{"compound": "Ti3BO", "space_group": "Pnma", "method": "r²SCAN", "bulk modulus [GPa]": 205}
{"compound": "triclinic V6Si2AsSe6", "space_group": "P1, no. 1", "method": "r²SCAN", "bulk modulus [GPa]": 32}
{"compound": "ClO2F", "space_group": "P212121", "method": "r²SCAN", "bulk modulus [GPa]": 7}
{"compound": "triclinic TaTiO4", "space_group": "P-1, no. 2", "method": "r2SCAN+U", "bulk modulus [GPa]": 226}